Calculated properties

Calculations on gaseous InMe(OiPr) (name: isopropoxo(methyl)indium) with ωB97X-D3(BJ) yield a stockholder (Hirshfeld) charge on In of 0.43 e, a Hirshfeld charge of the methyl ligand of -0.13 e, a Hirshfeld charge q(OiPr) of -0.30 e, a Hirshfeld spin population ρ_spin(In) of 0.63, a Hirshfeld spin population on the methyl ligand of 0.23 and a Hirshfeld spin on the isopropoxo ligand of 0.14.

With ωB97X-D3(BJ), we obtain for gaseous InH2(iPr)⁻ (doublet, anion of: dihydrido(isopropyl)indium) a stockholder (Hirshfeld) charge on In of -0.11 e, a Hirshfeld charge on each terminal H atom bonded to the central In of -0.24 e, a net charge on the isopropyl ligand from Hirshfeld population analysis of -0.42 e, a Hirshfeld spin population ρ_spin(In) of 0.78, a Hirshfeld spin population on each terminal H atom bonded to the central In of 0.05 and a Hirshfeld spin population on the isopropyl ligand of 0.12.

Calculations on gaseous InH(NH2) (name: amidohydridoindium) with ωB97X-D3(BJ) yield a stockholder (Hirshfeld) charge on In of 0.37 e, a q_Hirshfeld(terminal H on central In) of -0.14 e, an amido ligand charge (Hirshfeld) of -0.24 e, a Hirshfeld spin population ρ_spin(In) of 0.76, a Hirshfeld spin density on the terminal H of the central In atom of 0.15 and a Hirshfeld spin density on the amido ligand of 0.08.

Calculations on gaseous In(SiCl3)Cl2 (name: dichloro(trichlorosilyl)indium) with ωB97X-D3(BJ) yield a stockholder (Hirshfeld) charge on In of 0.51 e, a Hirshfeld charge on the trichlorosilyl ligand of 0.00 e and a Hirshfeld charge on each terminal Cl atom bonded to the central In of -0.26 e.

Calculations on gaseous InH2(AsH3)⁻ (singlet, anion of: (arsine)dihydridoindium) with ωB97X-D3(BJ) yield a stockholder (Hirshfeld) charge on In of -0.38 e, a lowest Hirshfeld charge of any monatomic H ligand on the In centre of -0.27 e, a highest Hirshfeld atomic charge of a terminal hydrogen bound to the central indium of -0.25 e and a Hirshfeld charge on the arsine ligand of -0.10 e.

Calculations on gaseous InCl(NH3)⁻ (doublet, in loosely held pieces, anion of: amminechloroindium) with ωB97X-D3(BJ) yield a stockholder (Hirshfeld) charge on In of -0.43 e, a stockholder (Hirshfeld) charge on Cl of -0.51 e, a Hirshfeld spin population ρ_spin(In) of 0.92 and a Hirshfeld spin population ρ_spin(Cl) of 0.04.

With ωB97X-D3(BJ), we obtain for gaseous InH2(NH2) (name: amidodihydridoindium) a stockholder (Hirshfeld) charge on In of 0.51 e, a Hirshfeld charge on each terminal H atom bonded to the central In of -0.14 e and an amido ligand charge (Hirshfeld) of -0.23 e.

With ωB97X-D3(BJ), we obtain for gaseous InCl(OH2) (name: aquachloroindium) a stockholder (Hirshfeld) charge on In of 0.32 e, a stockholder (Hirshfeld) charge on Cl of -0.38 e and a Hirshfeld charge on the aqua ligand of 0.06 e.

Calculations on gaseous InMe(vinyl)⁺ (singlet, cation of: methyl(vinyl)indium) with ωB97X-D3(BJ) yield a stockholder (Hirshfeld) charge on In of 0.95 e, a Hirshfeld charge of the methyl ligand of 0.02 e and a vinyl group Hirshfeld charge of 0.03 e.

Calculations on gaseous InCl3(OH2)⁻ (doublet, in loosely held pieces, anion of: aquatrichloroindium) with ωB97X-D3(BJ) yield a stockholder (Hirshfeld) charge on In of 0.27 e, a least positive Hirshfeld partial charge among the chlorine atoms of -0.40 e, a highest Hirshfeld charge on any Cl atom of -0.37 e, a Hirshfeld spin population ρ_spin(In) of 0.69, a least positive Hirshfeld spin population of any chlorine atom of 0.10 and a maximum Hirshfeld atomic spin population for Cl of 0.11.

Calculations on gaseous InFCl2⁻ (doublet, anion of: dichlorofluoroindium) with ωB97X-D3(BJ) yield a stockholder (Hirshfeld) charge on In of 0.28 e, a stockholder (Hirshfeld) charge on F of -0.44 e, a Hirshfeld net atomic charge on each chlorine of -0.42 e, a Hirshfeld spin population ρ_spin(In) of 0.71, a Hirshfeld spin population ρ_spin(F) of 0.07 and a Hirshfeld spin population on each Cl atom of 0.11.

Calculations on gaseous InH(NEt2) (name: (diethylamido)hydridoindium) with ωB97X-D3(BJ) yield a stockholder (Hirshfeld) charge on In of 0.34 e, a q_Hirshfeld(terminal H on central In) of -0.14 e, a net charge on the diethylamido moiety from Hirshfeld population analysis of -0.20 e, a Hirshfeld spin population ρ_spin(In) of 0.72, a Hirshfeld spin density on the terminal H of the central In atom of 0.16 and a net Hirshfeld spin of the N(C2H5)2 fragment of 0.12.

With ωB97X-D3(BJ), we obtain for gaseous InCl2(NHtBu)⁻ (doublet, anion of: (tert-butylamido)dichloroindium) a stockholder (Hirshfeld) charge on In of 0.27 e, a least positive Hirshfeld partial charge among the chlorine atoms of -0.44 e, a highest Hirshfeld charge on any Cl atom of -0.42 e, a Hirshfeld charge on the tert-butylamido ligand of -0.41 e, a Hirshfeld spin population ρ_spin(In) of 0.70 and a least positive Hirshfeld spin population of any chlorine atom of 0.09.

With ωB97X-D3(BJ), we obtain for gaseous InMe3(thf)⁻ (doublet, in loosely held pieces, anion of: trimethyl(tetrahydrofuran)indium) (remark: the ion is at best metastable) a stockholder (Hirshfeld) charge on In of 0.10 e and a Hirshfeld spin population ρ_spin(In) of 0.74.

Calculations on gaseous In(NH2)2 (name: diamidoindium) with ωB97X-D3(BJ) yield a stockholder (Hirshfeld) charge on In of 0.46 e, a sum of Hirshfeld atomic charges within each amido ligand of -0.23 e, a Hirshfeld spin population ρ_spin(In) of 0.69 and a ρ_spin(Hirshfeld) per NH₂ ligand of 0.15.

Calculations on gaseous InMe2(hfac)⁺ (doublet, cation of: (hexafluoroacetylacetonato)dimethylindium) with ωB97X-D3(BJ) yield a stockholder (Hirshfeld) charge on In of 0.78 e, a minimum Hirshfeld partial charge on any one CH3 ligand of 0.04 e, a highest Hirshfeld charge on any one methyl ligand of 0.24 e, a Hirshfeld charge on the hexafluoroacetylacetonato ligand of -0.06 e, a Hirshfeld spin population ρ_spin(In) of 0.12 and a lowest integrated Hirshfeld spin density on a single CH3 ligand of 0.10.

With ωB97X-D3(BJ), we obtain for gaseous InO2⁺ (singlet, cation of: indium dioxide) (remark: a ground state's spin is unsure) a stockholder (Hirshfeld) charge on In of 1.23 e and a Hirshfeld net atomic charge on each oxygen of -0.12 e.

Calculations on gaseous InI2⁻ (singlet, anion of: indium diiodide) with ωB97X-D3(BJ) yield a stockholder (Hirshfeld) charge on In of -0.01 e and a Hirshfeld net atomic charge on each iodine of -0.49 e.

Calculations on gaseous InMeF(dmp)⁺ (doublet, cation of: (3-dimethylaminopropyl)fluoro(methyl)indium) with ωB97X-D3(BJ) yield a stockholder (Hirshfeld) charge on In of 0.70 e, a Hirshfeld charge of the methyl ligand of -0.02 e, a stockholder (Hirshfeld) charge on F of -0.34 e, a Hirshfeld charge on the 3-dimethylaminopropyl ligand of 0.65 e, a Hirshfeld spin population ρ_spin(In) of 0.12 and a Hirshfeld spin population on the methyl ligand of 0.06.

With ωB97X-D3(BJ), we obtain for gaseous InMe2(CH2tBu) (name: dimethyl(neopentyl)indium) a stockholder (Hirshfeld) charge on In of 0.57 e, a Hirshfeld charge on each CH3 ligand of -0.20 e and a Hirshfeld charge on the neopentyl ligand of -0.16 e.

With ωB97X-D3(BJ), we obtain for gaseous In(NHMe)3⁻ (doublet, anion of: tris(methylamido)indium) a stockholder (Hirshfeld) charge on In of 0.23 e, a Hirshfeld charge on each methylamido ligand of -0.41 e, a Hirshfeld spin population ρ_spin(In) of 0.65 and a Hirshfeld spin population on each methylamido ligand of 0.12.

With ωB97X-D3(BJ), we obtain for gaseous InCl(NMe2) (name: chloro(dimethylamido)indium) a stockholder (Hirshfeld) charge on In of 0.26 e, a stockholder (Hirshfeld) charge on Cl of -0.38 e, a net charge on the dimethylamino ligand from Hirshfeld population analysis of 0.13 e, a Hirshfeld spin population ρ_spin(In) of 0.01, a Hirshfeld spin population ρ_spin(Cl) of 0.00 and a sum of Hirshfeld atomic spin populations over the dimethylamido ligand of 0.99.

Calculations on gaseous InMe(SMe)⁻ (singlet, anion of: (methanethiolato)(methyl)indium) with ωB97X-D3(BJ) yield a stockholder (Hirshfeld) charge on In of -0.10 e, a Hirshfeld charge of the methyl ligand of -0.40 e and a Hirshfeld charge on the methanethiolato ligand of -0.50 e.

Calculations on gaseous In(OMe)⁻ (doublet, anion of: methoxoindium) with ωB97X-D3(BJ) (remark: more diffuse functions might bind the anion more) yield a stockholder (Hirshfeld) charge on In of -0.44 e, a charge on the MeO ligand from Hirshfeld population analysis of -0.56 e, a Hirshfeld spin population ρ_spin(In) of 0.92 and a Hirshfeld α − β electron population of the CH3O fragment of 0.08.

With ωB97X-D3(BJ), we obtain for gaseous In(NMe2)2 (name: bis(dimethylamido)indium) a stockholder (Hirshfeld) charge on In of 0.41 e, a net charge on each dimethylamido ligand from Hirshfeld population analysis of -0.20 e, a Hirshfeld spin population ρ_spin(In) of 0.61 and a Hirshfeld spin population of each N(CH₃)₂ group of 0.20.

Calculations on gaseous InF3(py)⁻ (doublet, anion of: trifluoro(pyridine)indium) with ωB97X-D3(BJ) yield a stockholder (Hirshfeld) charge on In of 0.72 e, a Hirshfeld net atomic charge on each fluorine of -0.42 e, a Hirshfeld charge on the pyridine ligand of -0.46 e, a Hirshfeld spin population ρ_spin(In) of 0.02, a Hirshfeld spin population on each F atom of 0.00 and a Hirshfeld spin population on the pyridine ligand of 0.98.

With ωB97X-D3(BJ), we obtain for gaseous InCl2(OMe) (name: dichloro(methoxo)indium) a stockholder (Hirshfeld) charge on In of 0.73 e, a least positive Hirshfeld partial charge among the chlorine atoms of -0.24 e, a highest Hirshfeld charge on any Cl atom of -0.23 e and a charge on the MeO ligand from Hirshfeld population analysis of -0.26 e.

Calculations on gaseous InMe(NMe2)⁺ (singlet, cation of: (dimethylamido)(methyl)indium) with ωB97X-D3(BJ) yield a stockholder (Hirshfeld) charge on In of 0.92 e, a Hirshfeld charge of the methyl ligand of 0.06 e and a net charge on the dimethylamino ligand from Hirshfeld population analysis of 0.03 e.

With ωB97X-D3(BJ), we obtain for gaseous InCl3(NMe3)⁻ (doublet, anion of: trichloro(trimethylamine)indium) a stockholder (Hirshfeld) charge on In of 0.30 e, a Hirshfeld net atomic charge on each chlorine of -0.43 e, a Hirshfeld charge on the trimethylamine ligand of -0.02 e, a Hirshfeld spin population ρ_spin(In) of 0.57, a Hirshfeld spin population on each Cl atom of 0.14 and a Hirshfeld spin population on the trimethylamine ligand of 0.01.

With ωB97X-D3(BJ), we obtain for gaseous In(CH2SiMe3)Cl2⁻ (doublet, anion of: dichloro(trimethylsilylmethyl)indium) a stockholder (Hirshfeld) charge on In of 0.23 e, a Hirshfeld charge on the trimethylsilylmethyl ligand of -0.40 e, a least positive Hirshfeld partial charge among the chlorine atoms of -0.43 e, a highest Hirshfeld charge on any Cl atom of -0.40 e, a Hirshfeld spin population ρ_spin(In) of 0.69 and a Hirshfeld spin population on the trimethylsilylmethyl ligand of 0.17.

Calculations on gaseous InCl(PH3)⁺ (doublet, cation of: chloro(phosphine)indium) with ωB97X-D3(BJ) yield a stockholder (Hirshfeld) charge on In of 0.68 e, a stockholder (Hirshfeld) charge on Cl of -0.16 e, a Hirshfeld fragment charge q(phosphine) of 0.48 e, a Hirshfeld spin population ρ_spin(In) of 0.68, a Hirshfeld spin population ρ_spin(Cl) of 0.16 and a Hirshfeld fragment spin of the phosphane ligand of 0.17.

Calculations on gaseous InHI (name: hydridoiodoindium) with ωB97X-D3(BJ) yield a stockholder (Hirshfeld) charge on In of 0.34 e, a stockholder (Hirshfeld) charge on H of -0.12 e, a stockholder (Hirshfeld) charge on I of -0.22 e, a Hirshfeld spin population ρ_spin(In) of 0.67, a Hirshfeld spin population ρ_spin(H) of 0.18 and a Hirshfeld spin population ρ_spin(I) of 0.15.